First-principles data

Formula; Case; Method; r(Ge–Br) for the newly formed bond, product [angstrom]
F-terminated Ge(110) with one F per top-layer Ge atom; "etch step (*Ge)GeF3 + Br2(g) → *GeBr + GeBrF3(g) (Br2 breaking the last Ge-Ge back bond; once the site has reacted with 2 F2), 1.36 nm² supercell"; r2SCAN+rVV10; 2.36